| compound | space group | method | remark | relative energy vs. the C2/m polymorph [meV/atom] |
|---|---|---|---|---|
| AsSb | P21/m | MACE-MPA-0 (machine-learned potential) | doubtful: it includes the strain energy of another functional's geometry | 12.70 |
| cubic C | Ia-3 | DFT (r2SCAN) | - | 550.6 |